{"formula": "MgHf3N4", "sg": "Pm-3m", "xc": "HSE", "remark": "without LO-TO splitting", "highest optical phonon frequency at Γ [1/cm]": 555}